[LDA] CrIr3 [Pm-3m]: average DOS within approximately ±0.2 eV of the Fermi level = 0.710 states/eV per atom, average Fermi velocity = 5.566 10⁵ m/s, degree of spin polarisation around E_F = 37.19 %, largest single-site spin moment (m_max) = 1.349 μ_B
[PBEsol] RhNi [R-3m]: average DOS within approximately ±0.2 eV of the Fermi level = 1.752 states/eV per atom, average Fermi velocity = 3.162 10⁵ m/s, degree of spin polarisation around E_F = -20.29 %, largest single-site spin moment (m_max) = 0.704 μ_B
[rev-vdW-DF2] Re2SSe3 [Cm]: average DOS within approximately ±0.2 eV of the Fermi level = 0.403 states/eV per atom
[PBE] half-Heusler IrMnSb [F-43m], ε_[001] = +2.4%, uniaxial: average DOS within approximately ±0.2 eV of the Fermi level = 0.435 states/eV per atom, average Fermi velocity = 4.254 10⁵ m/s, degree of spin polarisation around E_F = 66.36 %, largest single-site spin moment (m_max) = 3.157 μ_B
[WC] SnWTe4 [P2/m]: average DOS within approximately ±0.2 eV of the Fermi level = 0.541 states/eV per atom
[r2SCAN] Li3Ge [Fm-3m], using the In3Ge cell parameters (remark: doubtful): average DOS within approximately ±0.2 eV of the Fermi level = 0.497 states/eV per atom
[PBE] AuCoAs2 [P-3m1], -1.5% biaxial strain in the (10-10) plane: average DOS within approximately ±0.2 eV of the Fermi level = 0.685 states/eV per atom, average Fermi velocity = 4.122 10⁵ m/s, E_strain = 2.644 meV per atom, mean biaxial stress (tension positive) = -1.756 GPa
[revPBE+D3(BJ)] CaTl2Si2 [P4mm], biaxially strained by +0.5% in the (110) plane (remark: doubtful): average DOS within approximately ±0.2 eV of the Fermi level = 0.251 states/eV per atom
[PBE] ordered IrSi0.25Ge0.75 [R3] (remark: doubtful): average DOS within approximately ±0.2 eV of the Fermi level = 0.121 states/eV per atom
[PBEsol] AuIn [Imma]: average DOS within approximately ±0.2 eV of the Fermi level = 0.275 states/eV per atom, average Fermi velocity = 10.38 10⁵ m/s
[PW91] Ag5AuSn2 [Amm2]: average DOS within approximately ±0.2 eV of the Fermi level = 0.268 states/eV per atom
[LDA] TaWMo2 [P2/m]: average DOS within approximately ±0.2 eV of the Fermi level = 0.423 states/eV per atom, average Fermi velocity = 7.303 10⁵ m/s